First-principles data

When a (0001)-oriented BaRh2Sn surface (space group P6_3/mmc, #194) is calculated with r2SCAN, the surface energy is 0.76 J/m².
When a (001)-oriented YNi4P4 surface (space group P4/mmm, #123) (NSP calculation) is calculated with r2SCAN, the surface energy is 0.83 J/m².
We ran r2SCAN on the (110) surface of AgCuCdSiSe4 (space group I-4) (remark: may be polar) and found that its surface energy is 0.47 J/m².
When a (111)-oriented Ta3Ni2Si surface (space group Fd-3m, #227) (NSP calculation) is calculated with r2SCAN, the surface energy is 2.83 J/m².
When the (011) surface of Zn4V2O9 (space group P21) is calculated with r2SCAN, the surface energy is 0.81 J/m².
We ran r2SCAN on a (110)-oriented Na10LiAl11O22 surface (space group Cm, #8) (remark: may be polar) and found that its surface energy is 1.46 J/m².
When a (111)-oriented MnSc2O4 surface (space group Fd-3m, #227) is calculated with r²SCAN+U, the surface energy is 1.64 J/m².
When a (210)-oriented Mg7VO8 surface (space group Fm-3m, #225) is calculated with r2SCAN (remark: may be polar), the surface energy is 1.84 J/m².
We ran r2SCAN on a (102)-oriented ZnBeScAlO5 surface (space group Pc, #7) and found that its surface energy is 1.37 J/m².
When a (001)-oriented TaWS surface (space group P4/nmm, #129) is calculated with vdW-DF3-opt2, the surface energy is 0.33 J/m².
We ran r2SCAN on a (001)-oriented Mg2Ti3Fe2 surface (space group I4/mmm, #139) and found that its surface energy is 0.84 J/m².
We ran r²SCAN+rVV10 on a (001)-oriented BiNb2S4 surface (space group C2/m, #12) and found that its surface energy is 0.22 J/m².